First-principles data

We ran DFT (r2SCAN) on Li4CdGa2 (space group R-3m) and found that its G is 32.6 GPa and its Young's modulus E is 77.2 GPa.